Calculated properties

When a vanadium substitutional on indium in bixbyite indium sesquioxide (charge +1, spin 1/2, on the In site with 6 O at a mean 2.19 Å, about C2 symmetry, nucleus: In with 6 O at 2.17 to 2.27 Å, 3.78 Å from the atom with the most spin, mean of 2 alike) is calculated with PBEsol on HSE06 geometries, the quadrupole coupling eQVzz/h of ¹¹⁵In is 157 MHz and the net spin on the atom (in its Voronoi cell) is 0.001 electrons.